First-principles data

| Compound | Case | Functional | Remark | Mean d(M–F_3c) at the P⁺ surface [angstrom] | Average Bader charge of 3-fold coordinated F on the positive polar surface [e] |
|---|---|---|---|---|---|
| free-standing (101) slab of polar orthorhombic (Pca21) Hf0.5Zr0.5O2 with 8 cation layers | polar axis: c, ordering: alternate Hf/Zr planes, surface substitution: O → 2 F, count on each face: 2 per 37 Å² cell | r2SCAN+rVV10 | not checked against measurements; it may have no barrier to the lower form; only metastable | 2.29 | -0.79 |